At the rev-vdW-DF2//r²SCAN+rVV10 level, the reaction O-H* + Ni(dmap)2 → O-Ni(dmap)* + Hdmap (first ligand exchange; dmap = 1-dimethylamino-2-propoxo) on α-cristobalite SiO2(101) with 4.9 single silanols per nm² (1.63 nm² cell) (remark: r2SCAN+rVV10 missed its lab check on barriers; a lower path may exist; a spin crossing wasn't calculated) shows an activation barrier from the adsorbed state of 1.00 eV, an E_TS relative to separated reactants of -0.65 eV, a backward barrier from the adsorbed products of 0.14 eV and a max(E_j − E_i) over all states i and later states j of the reaction path, including the desorbed state of 2.02 eV.
At the HSE06-D3(BJ)//r²SCAN+rVV10 level, the etch step (*Si)2(*SiH)Si• + C2F6(g) → (*Si)2(*SiH)SiF + CF3(CF2)(g) (the dangling bond taking F from C2F6) on H-terminated Si(100)-(2×1) (one H per dimer atom) (1.18 nm² surface cell) (remark: this method missed its lab check on barriers; semilocal DFT tends to lower or remove radicals' barriers) shows an energy barrier from the adsorbed reactants to the transition state of 1.39 eV, a TS energy relative to isolated reactants of 1.18 eV, a backward barrier from the surface-bound products of 1.75 eV and a max(E_later − E_earlier) over all pairs of states on the reaction pathway, desorption included of 1.39 eV.
At the rev-vdW-DF2//r²SCAN+rVV10 level, the reaction AsH3(g) + Cl* → AsH2* + HCl(g) (exchange with a surface group; the two bonds swap partners) at a surface Ge atom on Ge(001)-2x1:Cl (2.56 nm² surface cell) (remark: not checked against measurements; a higher saddle may lie on the way; the saddle covers only a later part of the step) shows an activation barrier from the adsorbed state of 0.62 eV, an E_TS relative to separated reactants of 0.49 eV and a max(E_j − E_i) over all states i and later states j of the reaction path, including the desorbed state of 0.62 eV.